First-principles data

Within PBEsol, Ba2Sr2CuAgSb2 in P-4m2 (remark: doubtful: the gap is so narrow that the bands may be crossed or inverted) is found to have a computed band gap of 0.1 eV. Within HISS, the (001) surface plane of Ga6 Ir4 Y1 in I$\bar{4}$2m, no. 121 (t$_{film}$ = 4.6 Å) is found to have a computed band gap of 0.0 eV. Within r2SCAN, Ga1 In4 Pt1 in P4/mmm, no. 123 is found to have a computed band gap of 0.0 eV. Within HISS, the (010) surface plane of Ca3 Ge4 Zn2 in C2/m, no. 12 (t$_{film}$ = 6.3 Å) is found to have a computed band gap of 0.0 eV. Within HSE06, As4 Pd4 Zr3 in I$\bar{4}$2m, no. 121 is found to have a computed band gap of 0.8 eV. Within r2SCAN, ordered MnP$_{0.25}$As$_{0.75}$ in Pm, no. 6 (remark: doubtful) is found to have a computed band gap of 0.0 eV. La4PtSeTeS in Imma was studied in AM05, where its computed band gap equals 0.0 eV. Within PBEsol, a slab model of the (100) surface of Ga2 O1 Sc4 (ca. 8 Å thick, in the ordered crystal's own setting, outermost Sc sites occupied by Al) is found to have a computed band gap of 0.0 eV. cesium tetrafluoroarsenate(III) in C2, no. 5 was studied in HSE06, where its computed band gap equals 6.2 eV. The (11$\bar{2}$0) surface plane of Ag2 Au2 Mg3 in R$\bar{3}$m, no. 166 (t$_{film}$ = 9.2 Å) was studied in TASK, where its computed band gap equals 0.0 eV. Within BEEF-vdW, a sheet of CuC4N2H4Cl2 in C2/m (3 layers) (remark: doubtful: the run may have ended in a false, metastable or unconverged electronic or spin state) is found to have a computed band gap of 0.5 eV. Within HSE06, monoclinic barium bismuthate in C2/m, no. 12 is found to have a computed band gap of 0.9 eV.